DFT results

CrCu2In [Fm-3m, no. 225] | WC | calculated band gap 0.00 eV
SrPd2Al [Pmmn] | MACE-MPA-0 (machine-learned potential) | energy of formation -0.76 eV/atom
GaNiPdPt [Pmmm, no. 47] | DFT (r2SCAN) | volume 13.6 Å³/atom
As2LaP2Sc3 [Cmm2, no. 35], SL with (m, n) = (2, 2) | hybrid DFT (HSE06) | density of states within about 0.4 eV of the Fermi level 0.077 states/eV per atom
epsilon-Cu3Sn [Pmmn, no. 59] | r²SCAN+D3(BJ)-ATM | density of states within about 0.4 eV of the Fermi level 0.256 states/eV per atom
MnS2 [P-3m1, no. 164] | HSEsol | largest spin moment on one atom 3.424 μB; vs measured: MnS2 (Pa-3): ordered moment 5 μB (for Mn, 4.2 K)
MgZnS2 [P3m1], 3 + 3 superlattice | hybrid DFT (HSE06) | hole mass (harmonic mean over directions) 0.633 m_e | shear modulus (Hill average) 25.83 GPa | Young's modulus (Hill average) 68.58 GPa | Poisson's ratio (Hill average) 0.327 | longitudinal speed of sound in a polycrystal 5.797 km/s | transverse speed of sound in a polycrystal 2.937 km/s
Ca2Mg4Se3S3 [P2/c], 2 + 2 superlattice | DFT (LDA) | calculated band gap 2.36 eV
HNbSSe [R3m, no. 160], SL with (m, n) = (2, 2) | rVV10 | shear modulus (Hill average) 32.13 GPa | Young's modulus (Hill average) 80.80 GPa | elastic constant C11 197.9 GPa | elastic constant C12 62.13 GPa | elastic constant C13 13.26 GPa | elastic constant C33 50.70 GPa
Cu2CrSbTe4 [R-3m], 2 + 2 superlattice | hybrid DFT (HSE06) | net moment 0.38 μB/atom
BiSbSe2Te2 [Cm, no. 8], SL with (m, n) = (1, 1) | DFT-PBEsol | energy of formation -0.16 eV/atom
NbIr3 [Pm-3m] | DFT-PBEsol | density of states within about 0.4 eV of the Fermi level 0.430 states/eV per atom